When a surface Al atom (bonded to 3 O, and to Cl of the adsorbate; 0.4 Å above the adsorbate-free surface's top heavy atom) beside intact adsorbed AlMe2Cl on pristine (0001) facet of α-phase Al2O3 (adsorbate coverage of 0.73 per nm²) is calculated with r²SCAN+rVV10, the shortest Al–O bond length is 1.71 Å, the d_max(Al–O) is 1.80 Å and the Al–Cl bond length to the adsorbate is 2.26 Å.